Relaxed structures from a DFT study of the reaction NH3* → NH2* + H* on Mo(110) precovered with 6.2 I per nm²

They can include metastable forms and reference structures, such as a clean host or a free molecule. Learned potentials proposed many of the starting structures, and made any amorphous part.

A slab (I7Mo64), relaxed in rev-vdW-DF2 with the first 32 atoms held:
71
Lattice="10.9074 0 0 -3.6358 10.2836 0 0 0 22.5" pbc="T T F"
Mo 0 0 6
Mo 2.727 0 6
Mo 5.454 0 6
Mo 8.181 0 6
Mo -0.909 2.571 6
Mo 1.818 2.571 6
Mo 4.545 2.571 6
Mo 7.272 2.571 6
Mo -1.818 5.142 6
Mo 0.909 5.142 6
Mo 3.636 5.142 6
Mo 6.363 5.142 6
Mo -2.727 7.713 6
Mo 0 7.713 6
Mo 2.727 7.713 6
Mo 5.454 7.713 6
Mo 0.909 1.285 8.226
Mo 3.636 1.285 8.226
Mo 6.363 1.285 8.226
Mo 9.089 1.285 8.226
Mo 0 3.856 8.226
Mo 2.727 3.856 8.226
Mo 5.454 3.856 8.226
Mo 8.181 3.856 8.226
Mo -0.909 6.427 8.226
Mo 1.818 6.427 8.226
Mo 4.545 6.427 8.226
Mo 7.272 6.427 8.226
Mo -1.818 8.998 8.226
Mo 0.909 8.998 8.226
Mo 3.636 8.998 8.226
Mo 6.363 8.998 8.226
Mo 7.26 2.572 10.447
Mo -0.005 7.724 10.447
Mo 1.829 10.276 10.405
Mo 2.713 0.007 10.472
Mo 10.893 0.009 10.461
Mo 1.829 2.563 10.46
Mo 4.534 2.582 10.472
Mo 9.998 2.567 10.47
Mo -1.802 5.131 10.453
Mo 0.913 5.144 10.47
Mo 6.36 5.143 10.475
Mo 3.623 5.152 10.461
Mo -2.729 7.716 10.475
Mo 2.747 7.716 10.468
Mo 5.472 7.7 10.473
Mo 4.548 10.263 10.469
Mo 3.718 1.227 12.533
Mo 0.053 3.819 12.546
Mo 6.39 1.279 12.644
Mo 9.034 1.303 12.556
Mo 5.407 3.904 12.577
Mo 7.345 6.376 12.567
Mo 1.782 6.474 12.556
Mo -1.879 9.027 12.575
Mo 0.925 8.975 12.643
Mo 3.589 9.031 12.564
Mo 8.17 3.845 12.743
Mo -0.901 6.441 12.744
Mo 0.902 1.275 12.755
Mo 2.735 3.866 12.755
Mo 4.556 6.434 12.761
Mo 6.36 8.985 12.76
I 10.021 0.573 15.011
I 2.636 1.994 14.957
I 6.449 2.869 14.975
I -1.037 4.59 14.968
I 2.799 5.788 15.011
I 6.335 7.089 15.004
I -0.556 8.39 14.973
